DFT results

We ran r2SCAN meta-GGA on Mn1 Se4 Ta2 (space group C2/m, No. 12) (at 600 K) (remark: metallic, and in good metals electrons carry most of the heat; the lattice part leaves out scattering by electrons, so may be too high) and found that its lattice thermal conductivity is 1.6 W/(m K), its isotopically pure lattice thermal conductivity is 1.6 W/(m K), its lattice thermal conductivity in 100 nm grains is 1.3 W/(m K), its lattice thermal diffusivity is 0.79 mm²/s, its isochoric heat capacity is 2.02 MJ/(m³ K) and its heat capacity weighted anharmonic linewidth percent of frequency is 3.7.